DFT results

## orthorhombic Zn9Mg2La3 (Immm)
DFT-r2SCAN results
hyperbolic window width: 0.00 eV
absorptive part ε2 of the interband dielectric function averaged from 800 to 2500 nm: 46

## Ba3PuRe2N8 (P-3m1)
DFT-r2SCAN results
conduction-band density-of-states effective mass: 5.6 mₑ
conduction band effective density of states Nc at room temperature: 3.4e+20 per cm³
CB1–CB2 separation within the CBM spin channel: 0.32 eV
effective mass (holes): 3.9 mₑ
hole DOS effective mass: 4.1 mₑ
effective density of states for holes at room temperature: 2.1e+20 per cm³

## monoclinic AgBSe2 (Cm)
DFT-HSE06 results
theoretical energy band gap: 1.87 eV

## LiZr3In4 (P4/mmm)
DFT-r2SCAN results
formation energy: -0.41 eV per atom

## tetragonal SnYLa2N (P4/mmm)
r2SCAN+rVV10 results
mean Bader atomic volume of lanthanum: 23.9 Å³
mean Bader atomic volume of yttrium: 18.2 Å³
mean Bader atomic volume of tin: 43.7 Å³
mean Bader atomic volume of nitrogen: 15.1 Å³

## CaMgTaN3 (P21/m)
DFT-r2SCAN results
ρ_calc: 6.70 g cm⁻³

## rhombohedral Al2Pt4MnMg (R-3m)
DFT-r2SCAN results
absorptive part of the interband relative permittivity at 3 eV: 9.1
absorptive part of the interband relative permittivity at 5 eV: 7.6

## orthorhombic GaZnAg2 (Imm2)
DFT-r2SCAN results
450 nm reflectance: 74 %
550 nm reflectance: 76 %
633 nm reflectance: 72 %
650 nm reflectance: 72 %